Task: estimate the r²SCAN + SOC result for K2RuBr4Cl2 [C2/m, no. 12].
Answer: magnetocrystalline anisotropy constant 0.14 MJ/m³ and magneto-crystalline anisotropy energy E_MCA 0.21 meV per magnetic atom

Task: estimate the r²SCAN + SOC result for Ni3Cu [Pnma, no. 62].
Answer: magnetocrystalline anisotropy constant 0.13 MJ/m³, magneto-crystalline anisotropy energy E_MCA 0.012 meV per magnetic atom, magnetocrystalline anisotropy field μ₀H_A 0.62 T, dimensionless magnetic hardness (κ) 0.75 and upper limit of the energy product 59 kJ/m³

Q: What does r²SCAN + SOC give for MgCo4Zn8 [I4/mmm, no. 139]?
A: The magnetocrystalline anisotropy constant is -0.11 MJ/m³ and the magneto-crystalline anisotropy energy E_MCA is -0.031 meV per magnetic atom.

Q: What does r²SCAN + SOC give for Sc3Co2IrSn3 [P-62m, no. 189]?
A: The magnetocrystalline anisotropy constant is -0.34 MJ/m³ and the magneto-crystalline anisotropy energy E_MCA is -0.17 meV per magnetic atom.

Task: estimate the r²SCAN + SOC result for Zr3CoAl3Ge2 [P-62m].
Answer: magnetocrystalline anisotropy constant 0.13 MJ/m³ and magneto-crystalline anisotropy energy E_MCA 0.12 meV per magnetic atom

Task: estimate the r²SCAN + SOC result for Cs2CuVCl6 [P-3m1, no. 164].
Answer: magnetocrystalline anisotropy constant -0.28 MJ/m³ and magneto-crystalline anisotropy energy E_MCA -0.45 meV per magnetic atom

Task: estimate the r²SCAN + SOC result for MgMnRuGa [F-43m, no. 216].
Answer: magnetocrystalline anisotropy constant -0.20 MJ/m³ and magneto-crystalline anisotropy energy E_MCA -0.073 meV per magnetic atom

Q: What does r²SCAN + SOC give for BaTcF6 [R-3, no. 148]?
A: The magnetocrystalline anisotropy constant is -1.28 MJ/m³ and the magneto-crystalline anisotropy energy E_MCA is -0.91 meV per magnetic atom.